rev-vdW-DF2 gives atomic oxygen incorporated interstitially just below the (110)-oriented W surface (oxygen overlayer of 5.3 atoms/nm² (3 per cell), most loosely bound atom at its most stable interstitial site 2.15–4.3 Å deep, others left adsorbed) (remark: this method missed its lab check on pure metals; not fully relaxed) a relative energy (on-surface oxygen taken as zero) of 4.62 eV. r2SCAN+rVV10 predicts that a 3-atom Fe cluster on Cu(111) (lowest flat-lying form) has a r_min(Fe-Fe) within the cluster of 2.33 angstrom, a closest contact with a surface Cu atom of 2.45 angstrom, a Bader charge transfer from the cluster to the support (positive when the cluster loses electrons) of 0.69 e, a m_s of the cluster (Hirshfeld, net) of 9.9 μB and an E_adh, frozen free-cluster reference (positive = bound) of 6.29 eV. r2SCAN+rVV10 gives a surface O atom (bonded to H and Si, and to Hf of the adsorbate; donating an H bond to O; 1.1 Å below the adsorbate-free surface's top heavy atom) beside intact adsorbed Hf(NMe2)4 on amorphous Si2N2O with 1.7 NH2, 3.4 OH and 3.4 NH per nm² (coverage 0.85 per nm²) (remark: one small patch, and a learned potential made the glass; the surface is metastable, as it has a lower form) a length of the O–H bond of 0.98 angstrom, a length of the O–Si bond of 1.69 angstrom, an O–Hf bond length to the adsorbate of 2.69 angstrom and a H···A contact length of the donated hydrogen bond (A = O) of 1.75 angstrom. TASK on r2SCAN geometries predicts that BAs (F-43m) with C replacing 1.56% of the B atoms (5.7×10²⁰ cm⁻³) (periodically doped with neutral impurities, r2SCAN cell parameters from before doping, excluding SOC) (remark: not checked against measurements; its carriers are neither clearly free nor bound) has a valence-band shift ΔE_v relative to the undoped crystal, aligned at the host cores of -0.035 eV, an unfolded spectral weight of the valence band maximum of 99 %, a C contribution to the valence band maximum of 0.7 %, a doping-induced conduction band edge shift (aligned at the host cores) of -0.093 eV, a spectral weight retained by the conduction band edge of 90 % and a C character of the CBM of 5.3 %. r2SCAN molecular dynamics gives one impact of a neutral 25 eV Ar atom on initially bare TiN(100), after 11.2 exchanges per nm² of N for 2 O (incident along the normal, on a line that passes 1.72 Å from O 0.4 Å above the top and 1.61 Å from O 0.2 Å above the top, slab at 0 K) (remark: not checked against measurements; one trajectory, not a mean) a no. of slab bonds still broken at the end of 0.00. rev-vdW-DF2 gives CHOH adsorbed on Ir(211) precovered with 1.6 acac per nm² (1.82 nm² cell, acac: acetylacetonate) (remark: this method missed its lab check on clean surfaces; the layer has a lower arrangement that the search missed; the search may have missed a lower arrangement of the layer; the clean surface's cell may differ in width) a change in E_ads with respect to the pristine surface (positive = less strongly bound) of -0.01 eV. r2SCAN predicts that a Zn atom (bonded to 4 O; 2.47 Å from the defect) at interstitial H (charge -1; as H on metal; nearest metals Zn at 1.6 Å, In at 1.9 Å, Zn at 2.5 Å, Ga at 3.5 Å and Ga at 3.5 Å) in amorphous InGaZnO4 (remark: not checked against measurements; a learned potential made the glass; usually not the lowest form at this charge; without the cell's charged background, about 0.2 eV higher per unit of positive charge; with the core hole its sign may differ) has a ΔE_B(Zn 1s, initial state) with respect to the pristine-film Zn average of 0.07 eV and an initial-state contribution to the Zn 1s binding energy shift, referenced to the same atom with no defect present of -0.38 eV. r2SCAN gives a Mg-for-Si substitution complexed with a B-for-Si substitution in 4H-silicon carbide (Si_k–Si_k site pair, M(q = -2) = 1 μ_B, M(q = -3) = 0 μ_B, with the q = -3 state metastable) (remark: the pair isn't bound at some charges; such values missed their lab check) a PL band width W(0 K) for hole capture by the -3 state of 0.38 eV. rev-vdW-DF2 predicts that OH adsorbed on Ni-terminated δ-Ni2Si(100) (axes b < a < c) precovered with 13.4 Si per nm² (1.05 nm² cell) (remark: this method missed its lab check on clean surfaces; the surface itself rearranges) has a formation energy relative to H2O(g) and H2(g) of -1.49 eV and a change in E_ads with respect to the pristine surface (positive = less strongly bound) of -0.83 eV. ωB97M-V/C-PCM//B3LYP-D4 predicts that HO2⁻-mediated oxidation of the Si-Si bond of SiF3-Si(GeH3)3 (cluster model for SiGe) in water (multistep oxidation in 1 M etchant with 3 extra explicit solvent waters) (remark: this method missed its lab check) has a Gibbs energy change ΔG for forming the prereaction complex from the separated reactants at 25 °C of 20.5 kJ mol⁻¹, a Gibbs free energy change for forming the intermediate adduct from the separated reactants at 25 °C of -64.5 kJ mol⁻¹, a TS2 free energy relative to the sum of the isolated reactants (Si-O forms as Si-Si and O-O break with H transfer, T = 25 °C) of -26.9 kJ mol⁻¹ and a Gibbs energy ΔG of the post-reactive complex relative to the reactants at infinite separation (25 °C) of -583.6 kJ mol⁻¹. TASK on r2SCAN+rVV10 geometries gives a shorted capacitor of polar (Pca21) Hf0.5Zr0.5O2 (001) between O-ended RuO2(100) electrodes (8 cation planes thick, ordered alloy, rutile RuO2 strained to fit the film, abrupt single-domain model, polarization counted from cubic fluorite, with 1/2 H added for each outermost cation at its top interface) (remark: not checked against measurements; an electrode reconstructed; sensitive to spin; such voltages were far off in lab checks, mostly with the wrong sign) a built-in voltage (Φ_Bn,top − Φ_Bn,bottom)/q at D = 0 of -0.21 V. TASK on r2SCAN geometries predicts that anatase TiO2 (I41/amd) with Hf on 6.25% of the Ti sites (1.8×10²¹ cm⁻³) (periodic array of neutral dopants, at the undoped r2SCAN lattice, no spin-orbit coupling) (remark: not checked against measurements) has an electron–dopant scattering potential (rms matrix element × cell volume) for states 0.66 Å⁻¹ apart and 0.12 eV from the band edge of 38 eV Å³.